crystal  space group  system  functional  remark  result  measured
orthorhombic Ba2Pb  Pnma  temperature: 300  Boltzmann equation in PET-MAD, on a structure that the potential relaxed and DFT didn't  -  wave-like tunneling fraction of κL at 300 K from the Boltzmann transport equation with a machine learning potential 11 %; 4ph share of the total scattering rate of heat-carrying phonons at 300 K (phonon BTE with an ML potential) 12 %; phonon mean free path at which the normalized cumulative κL reaches 0.5 (BTE with an MLFF, T = 300 K) 15.5 nm  -
orthorhombic LiAl(CN2)2  C222  -  rev-vdW-DF2  -  enthalpy of formation -0.58 eV atom⁻¹  -
orthorhombic GdMnNiB6  Imm2  -  r2SCAN  -  modulus of rigidity 150.3 GPa  -
orthorhombic Pt3Pb2Se2  Pmmn  -  r2SCAN+rVV10  -  net spin moment 0.00 μB per atom  -
Hg2AsI  Pmma  -  HSE06  -  computed E_gap 0.99 eV  -
perovskite strontium hafnium sulfide  -  -  r2SCAN with independent particles and HSE06's gap, where absorption reaches 1 per μm  0.98 eV above the gap  threshold energy hν for an absorption coefficient of 1 per micron 2.50 eV  -
trigonal Rb2NiP  P-3m1  -  r2SCAN+rVV10  -  plasma frequency anisotropy ωp,max/ωp,mid 11.4  -
monoclinic Ba(N3)2 (barium azide)  C2/m  -  HSE06  -  computed lowest direct bandgap 3.84 eV  -
monoclinic Sn2Ta2O7  Cc  -  an independent-particle absorption spectrum (r2SCAN, shifted to HSE06's gap)  -  birefringence Δn at 589 nm 0.051; RI at 589 nm 2.55; computed absorption onset relative to the band gap 0.14 eV  -
tetragonal ScTiRh5P2  P4/mmm  -  r2SCAN  -  enthalpy of formation -1.01 eV atom⁻¹  -
monoclinic Cs2NaAsO4  P21/m  -  r2SCAN  -  net spin moment 0.00 μB per atom  -
Cs2Pb2ClF5  Imm2  -  a fit to the RPA's screening (on r2SCAN's bands)  -  screening parameter μ 1.23 Å⁻¹  -
NiCr2Se2S2  Imma  -  r2SCAN  -  net spin moment 0.57 μB per atom  -
Cs2TiBr6  Fm-3m  -  HSE06  -  computed E_gap 2.71 eV  band gap 1.8 eV (vacancy-ordered perovskite, direct)
orthorhombic NaSr2SbO  Cmcm  -  r2SCAN  -  conduction-band effective mass 0.49 m_e  -
rhombohedral PbZrO3  R3m  -  PBEsol, harmonic  -  lowest Γ-point optical phonon frequency (PBEsol, negative if imaginary) 84 cm^-1; ω_max(Γ) (PBEsol, no NAC) 558 cm^-1; lowest cell-doubling zone-boundary phonon frequency from PBEsol (imaginary frequencies given as negative) -78 cm^-1; most negative imaginary-mode wavenumber calculated with the PBEsol functional (0 if none) -78 cm^-1; maximum lattice vibrational frequency at the PBEsol level 788 cm^-1  -
orthorhombic CsCdIn2  Cmcm  -  r2SCAN+rVV10  -  net spin moment 0.00 μB per atom  -
rhombohedral TiTa2C2  R-3m  -  phonons alone in PBEsol, at 300 K  -  electron mean free path at 300 K 16.1 nm  -
rhombohedral BaRe2O8 (barium perrhenate)  R-3  -  r2SCAN  -  electronic dielectric constant 2.28; lowest optical phonon frequency at Γ 17 cm^-1; highest phonon frequency at Γ with the non-analytical term correction 1023 cm^-1  -
orthorhombic LuAlC  Cmcm  -  r2SCAN  -  ρ 7.16 g/cm³; energy relative to competing phases 327 meV per atom; cohesive energy of the solid 5.41 eV atom⁻¹; DOS(EF) 0.45 per eV per atom  -
Mo2CH  P63/mmc  -  r2SCAN  -  ρ 8.40 g/cm³; cohesive energy of the solid 5.19 eV atom⁻¹; DOS(EF) 0.439 per eV per atom  -
Bi(BF4)F2  P1  -  r2SCAN+rVV10  -  lowest optical phonon frequency 74 cm^-1; highest phonon frequency at Γ with the non-analytical term correction 1201 cm^-1; summed width of the hyperbolic frequency windows 545 cm^-1; ω_min of the polar optical modes 74 cm^-1  -
orthorhombic Cs2TiO2F2  Fmm2  -  at 0 K, r2SCAN+rVV10  -  maximum rij^S 9.45 pm/V; maximum clamped electro-optic figure of merit n³r 54.5 pm/V; clamped n³r/ε in the optimal direction (ε parallel to the applied field) 7.79 pm/V  -
cubic perovskite NaOsO3  -  -  r2SCAN  -  ρ 7.65 g/cm³; cohesive energy of the solid 4.94 eV atom⁻¹  -
RbGeS2  C2/m  -  HSE06  -  computed E_gap 2.69 eV  -
LiAlH  P4/mmm  -  r2SCAN+rVV10  -  enthalpy of formation -0.19 eV atom⁻¹  -
orthorhombic ThOsTe3  Cmcm  -  r2SCAN  -  ρ 10.36 g/cm³; energy relative to competing phases 208 meV per atom; cohesive energy of the solid 4.90 eV atom⁻¹  -
cubic Cu3N (copper(I) nitride)  Pm-3m  -  r2SCAN  -  ρ 6.26 g/cm³; energy relative to competing phases 242 meV per atom; cohesive energy of the solid 3.88 eV atom⁻¹  density 5.84 g/cm³ (298 K)
monoclinic NaCu3Se2  C2/m  -  r2SCAN+rVV10  -  ρ 5.78 g/cm³; energy relative to competing phases 33 meV per atom; cohesive energy of the solid 3.59 eV atom⁻¹  -
tetragonal BePd2S3  I-4m2  temperature: 300  r2SCAN  -  proportion of heat-carrying phonon scattering due to four-phonon interactions in an r2SCAN BTE calculation at 300 K 9 %; r2SCAN BTE mean free path Λ50 at 50% thermal conductivity accumulation at 300 K 168.9 nm  -
tetragonal ordered Hg0.5Zn0.5S  I-42d  -  HSE06  -  computed E_gap 1.66 eV  -
cubic CaPdTe  F-43m  -  r2SCAN+rVV10  -  ρ 6.31 g/cm³; energy relative to competing phases 96 meV per atom; cohesive energy of the solid 4.24 eV atom⁻¹  -